Pb2CN2Cl2 (C2/m)
functional: SG4
V/N: 20.9 Å³ per atom

barium hafnium phosphide BaHfP2 (R-3m), (11-20) face, 9.7 Å thin film
functional: DFT-PBEsol
work function φ: 3.44 eV

calcium bismuth sulfide Ca2BiS (R-3m)
functional: DFT-r2SCAN
cell length a: 4.080 Å
c-axis lattice parameter: 23.19 Å

C11b Cr2Al (I4/mmm), Be substituting for Al, 11.1% Be
functional: DFT-r2SCAN
cell length a: 2.926 Å
c-axis lattice parameter: 8.537 Å
average bond length at the dopant site (14 nearest neighbors): 2.678 Å
relative change in mean atomic volume: -1.357 %

ScZrRh2 intermetallic (P4/mmm)
functional: vdW-DF2
electronic DOS in a window of about ±0.4 eV centered on the Fermi energy: 0.833 states/eV per atom

BaAg2GaSn intermetallic (P4/nmm), (100) face, 9.5 Å thin film
functional: DFT-HSE06
electronic DOS in a window of about ±0.2 eV centered on the Fermi energy: 0.419 states/eV per atom

Ag4Cu intermetallic (P4/mmm), (110) face, 8.0 Å thin film
functional: DFT (LDA)
remark: doubtful
electronic DOS in a window of about ±0.2 eV centered on the Fermi energy: 0.270 states/eV per atom

V3Au2 intermetallic (I4/mmm), neutral Vac(V) center (8-fold site), 25-atom supercell, Au-rich conditions
functional: DFT-HSE06
remark: doubtful: it includes the strain energy of another functional's geometry
formation energy: 2.62 eV

barium iridium boride BaIr2B2 (I4/mmm)
functional: DFT-r2SCAN
electronic DOS in a window of about ±0.4 eV centered on the Fermi energy: 0.257 states/eV per atom

TlHSnF6 (P1), neutral F vacancy (site 6 of 6), 36-atom cell
functional: DFT-PBEsol
net spin magnetic moment per cell: 1 μB
largest local spin magnetic moment μ_spin: 0.176 μB

In2Se (indium(I) selenide) (P-3m1)
functional: DFT-r2SCAN
cell length a: 4.175 Å
c-axis lattice parameter: 5.502 Å

Ti3Ru intermetallic (Immm), (010) face, 6.7 Å thin film
functional: DFT (LDA)
surface energy per unit area: 2.42 J/m^2

YTaO4 (yttrium tantalate) (Pmn2_1), neutral V(Y) center, 24-atom simulation cell, with respect to the elemental phases
functional: DFT-HSE06
formation energy: 13.23 eV

IrCu3 intermetallic (R-3m)
functional: DFT-PBEsol
ΔE_f: 0.07 eV atom⁻¹

lithium calcium iodide Li2CaI4 (C2/m)
functional: DFT-HSE06
computed lowest direct bandgap: 5.119 eV
m_h* (harmonic average over directions): 0.837 m₀

FeCo3Ni2 intermetallic (C2/m), (110) face, 9.6 Å thin film
functional: DFT-r2SCAN
magnetic moment: 1.62 μB/atom

chalcopyrite silver gallium sulfide (I-42d), Ti(Ga) center, substitution level 1/8
functional: PET-OMat-S (machine-learned potential)
substitution energy: -0.99 eV

yttrium ruthenium arsenide YRu6As4 (P-6m2), neutral V(Ru) center (12-fold site), 33-atom simulation cell
functional: r2SCAN+D3(BJ)
electronic DOS in a window of about ±0.4 eV centered on the Fermi energy: 0.548 states/eV per atom

tantalum germanide TaGe (P2_13), As(Ge) center, substitution level 1/16
functional: DFT-r2SCAN
cell length a: 5.107 Å
average bond length at the dopant site (13 nearest neighbors): 2.934 Å
relative change in mean atomic volume: -0.075 %

MnV3Cr3Ru intermetallic (Pmmm)
functional: DFT-HSE06
remark: doubtful: a missing or small moment may come from starting with too little spin, or none
bulk modulus B_0: 274 GPa

MoFeGa intermetallic (P-62m), Ti(Mo) center, substitution level 1/9
functional: DFT-PBEsol
remark: doubtful: the average over energy may be far from the value at the Fermi level itself, and can even change the other way
electronic DOS in a window of about ±0.4 eV centered on the Fermi energy: 0.531 states/eV per atom

Sc3RuPt2 intermetallic (P-3m1), (10-10) face, 15.8 Å thin film
functional: DFT-HSE06
electronic DOS in a window of about ±0.2 eV centered on the Fermi energy: 0.428 states/eV per atom

AgTeCl5F (I4mm)
functional: r2SCAN-L
remark: doubtful: it includes the strain energy of another functional's geometry
enthalpy of mixing ΔH_mix from the Fm-3m end members AgTeF6 and AgTeCl6: 3.079 meV per atom

Ta2NbMo3 intermetallic (P4/mmm)
functional: DFT-r2SCAN
cell length a: 3.215 Å
c-axis lattice parameter: 9.670 Å
density ρ: 12.34 g/cm³
average distance from each atom to its closest neighbor: 2.785 Å
shortest interatomic distance: 2.785 Å